DFT results

| Compound | Case | Functional | Remark | ¹⁷O QCC (C_Q) [MHz] |
|---|---|---|---|---|
| low-density amorphous InGaZnO₄ (5.53 g/cm³) | O atom (bonded to 2 In and 1 Ga at 1.84 to 2.15 Å), quenched, defect-free, sample ID 2 | r2SCAN with semicore states | such values missed their lab check; a learned potential made the glass | 5.20 |